First-principles data

We ran r2SCAN+rVV10 on an O atom (bonded to O, In and Zn of the surface) of adsorbed atomic O on bare a-InGaZnO<sub>4</sub> (θ = 0.86 nm⁻²) (remark: one small patch, and a learned potential made the glass; a bond of the surface opens) and found that its O–O_surf bond length is 1.49 Å, its distance from adsorbate O to the bonded surface In atom is 2.05 Å, its distance from adsorbate O to the bonded surface Zn atom is 2.13 Å and its height z (z = 0 at the top heavy atom of the adsorbate-free surface) is -2.5 Å.
When an N atom (in a molecule with no bond to the surface; bonded to 2 C and Si) of intact adsorbed SiH2(NEt2)2 on amorphous SiO2 with 4.1 OH per nm² (coverage 0.69 per nm²) is calculated with HSE06 ΔSCF on r2SCAN+rVV10 geometries (remark: its lab check passed, but had no case like this; one small patch, and a learned potential made the glass; the surface is metastable, as it has a lower form), the E<sub>B</sub>(N 1s) (adsorbate-free surface E<sub>vac</sub> = 0, calibrated to one experimental line) is 403.52 eV.